DFT results

| formula | system | method | remark | reactive adsorption energy from the gas (negative if exothermic) [eV] |
|---|---|---|---|---|
| H2O adsorbed on bare Mo(110) | coverage 0.89 per nm², reacted: split into OH (on Mo) and H (on Mo), 1 O-H bond opened | r²SCAN+rVV10 | this method missed its lab check; other products may be lower | -2.35 |
| SiCl₄/Ti(0001), clean surface | coverage 0.84 per nm², reacted: split into Si (on Ti) and 4 × Cl (on Ti), 4 Si-Cl bonds opened | rev-vdW-DF2 | the same calculation in r2SCAN+rVV10 missed its lab check; the program warned about an electronic state; other products may be lower | -9.05 |